We ran WC on sphalerite-type cadmium telluride (under biaxial strain of +2.4% in the (001) plane) and found that its strain energy is 4.663 meV per atom and its average in-plane stress (tensile positive) is 0.914 GPa. We ran PBE+D3(BJ) on Ga4S2SeTe (P3m1, trigonal) (-3.6% (0001) biaxial strain, out-of-plane dimension fixed) (remark: doubtful) and found that its strain energy is 26.45 meV per atom. We ran r²SCAN on W2S3Se (Cm) (-1% biaxial strain in the (100) plane) (remark: doubtful: it includes the strain energy of another functional's geometry) and found that its strain energy is 10.21 meV per atom. We ran GGA-PBEsol on tetragonal PbTiO3 (P4mm) (+3% biaxial strain in the (110) plane, other dimensions held) and found that its strain energy is 14.08 meV per atom and its average in-plane stress (tensile positive) is 5.921 GPa. When ScAlO3 (scandium aluminate) (C2/m, monoclinic) (-2% [010] uniaxial strain) is calculated with rigid-ion Morse (force field), the strain energy is 3.536 meV per atom and the uniaxial stress (tension positive) is -5.533 GPa. We ran GFN1-xTB (tight binding) on S7SeW4 (R3m, rhombohedral) (under biaxial strain of +1% in the (0001) plane) and found that its strain energy is 2.453 meV per atom and its average in-plane stress (tensile positive) is 2.262 GPa. We ran Vashishta (force field) on β-tridymite SiO2 (P63/mmc) (+2.4% biaxial strain in the (0001) plane, other dimensions held) and found that its strain energy is 6.095 meV per atom and its average in-plane stress (tensile positive) is 2.229 GPa. We ran SevenNet-0 (machine-learned potential) on θ-tantalum nitride (under biaxial strain of +1.5% in the (0001) plane) and found that its strain energy is 8.542 meV per atom and its average in-plane stress (tensile positive) is 8.186 GPa. When GeN4Si2 (P21/m, monoclinic) (-0.8% [010] uniaxial strain) is calculated with GFN1-xTB (tight binding), the strain energy is 0.717 meV per atom and the uniaxial stress (tension positive) is -2.436 GPa. When BaSrTi2O6 (BST50) (Pm, monoclinic) (under biaxial strain of +0.8% in the (100) plane) is calculated with MACE-MPA-0 (machine-learned potential), the strain energy is 0.870 meV per atom and the average in-plane stress (tensile positive) is 1.295 GPa. When hexagonal lanthanum chloride (under biaxial strain of -0.8% in the (0001) plane) is calculated with GGA-PBE, the strain energy is 0.559 meV per atom and the average in-plane stress (tensile positive) is -0.302 GPa. When an atomically thin sheet of Pt3Se4Te2 (strained +2% along both in-plane axes) is calculated with PET-OMat-S (machine-learned potential), the strain energy is 8.039 meV per atom and the mean normal membrane stress (tension positive) is 4.309 N/m. We ran GGA-PBEsol on SnS2 (tin disulfide) (Fd-3m, cubic) (under biaxial strain of +0.5% in the (001) plane) and found that its strain energy is 0.243 meV per atom and its average in-plane stress (tensile positive) is 0.325 GPa. We ran GGA-PBE on AsClCuGa (Cc, monoclinic) (uniaxial [010] strain of +1.5%, laterally clamped) and found that its strain energy is 1.110 meV per atom and its uniaxial stress (tension positive) is 1.072 GPa. We ran PBE+D3 on MgO2Zn (R3m, rhombohedral) (under biaxial strain of +0.8% in the (0001) plane) and found that its strain energy is 1.224 meV per atom and its average in-plane stress (tensile positive) is 1.972 GPa. When Al3AsP2 (P3m1, trigonal) (-0.5% [0001] uniaxial strain) is calculated with GFN1-xTB (tight binding), the strain energy is 0.208 meV per atom and the uniaxial stress (tension positive) is -0.621 GPa.